{"formula": "intermetallic YSc₃Pd₄", "sg": "P4/mmm", "xc": "DFT-r2SCAN", "shear modulus [GPa]": 36.4, "Young's modulus [GPa]": 98.6, "Poisson ratio": 0.36, "density [g/cm³]": 7.18, "hydrostatic bulk modulus [GPa]": 114, "universal anisotropy index": 0.01}
{"formula": "Tl3Fe2S4", "sg": "Pnma", "xc": "DFT-r2SCAN", "field gradient Vzz (Fe) [×10²¹ V/m²]": 7.49, "field gradient's asymmetry (Fe)": 0.54}
{"formula": "calcium iridium arsenide (CaIrAs)", "sg": "I4₁md", "xc": "DFT-r2SCAN", "electrons per atom (filled shells, Ir 5d)": 8.3, "band centre from the Fermi level (filled shells, Ir 5d) [eV]": -2.71, "electrons per atom (filled shells, As 4s)": 1.7, "band centre from the Fermi level (filled shells, As 4s) [eV]": -12.11, "electrons per atom (filled shells, As 4p)": 3.9, "band centre from the Fermi level (filled shells, As 4p) [eV]": -4.24}
{"formula": "double perovskite Ba₂ErRuO₆", "xc": "DFT-r2SCAN", "elastic constant (C11) [GPa]": 312, "elastic constant (C12) [GPa]": 75.4, "elastic constant (C44) [GPa]": 74.3}
{"formula": "WO₂I₂", "sg": "P4/mmm", "xc": "r2SCAN+rVV10", "formation energy [eV/atom]": -1.3}
{"formula": "barium indium selenide (Ba₂InSe₄)", "sg": "P-1", "xc": "r2SCAN+rVV10", "hole mass (at 3° from b) [m_e]": 1.2, "hole mass (at 2° from a) [m_e]": 1.8, "hole mass (normal to the ab plane) [m_e]": 46}
{"formula": "lanthanum copper silicide (La₃Cu₃Si)", "sg": "C2/m", "xc": "DFT-r2SCAN", "electrons per atom (filled shells, Si 3p)": 3.2, "band centre from the Fermi level (filled shells, Si 3p) [eV]": -2.30}
{"formula": "HfZr₂CoCu₂Al₃", "sg": "Amm2", "xc": "DFT-r2SCAN", "field gradient Vzz (Hf) [×10²¹ V/m²]": -12.5, "field gradient's asymmetry (Hf)": 0.15, "quadrupole coupling size (Hf) [MHz]": 1022, "highest NQR line (Hf) [MHz]": 218, "field gradient Vzz (Zr) [×10²¹ V/m²]": -4.99, "field gradient's asymmetry (Zr)": 0.43}